{"formula": "isolated Cs⁰–Bi⁰ atom pair", "case": "lowest electronic state found, relative to the separate atoms", "xc": "scalar-relativistic r2SCAN", "remark": "not checked against measurements", "interaction energy (0.4 Å apart) [eV]": 9535.6, "interaction energy (0.45 Å apart) [eV]": 6725.7, "interaction energy (0.5 Å apart) [eV]": 4902.7, "interaction energy (0.6 Å apart) [eV]": 2737.1, "interaction energy (0.7 Å apart) [eV]": 1604.3, "interaction energy (0.8 Å apart) [eV]": 993.7}